DFT results

Crystal  System  Functional  Remark  Result
iPrOH adsorbed on bare rutile TiO2(110)  coverage 0.87 × 10¹⁴ cm⁻², molecular state  HSE06-D3//r²SCAN+rVV10  depends on the slab's thickness  adsorption energy, negative when adsorption is favourable -1.52 eV
wurtzite AlN  As on the N site, total spin moment of 2 μB in the +2 charge state and 1 μB in the +1 charge state  HISS  the spin is unsure; from an extrapolated curve; such barriers missed their lab check, and real ones can be far lower  classical hole capture barrier at charge +1 from the configuration coordinate diagram 0.02 eV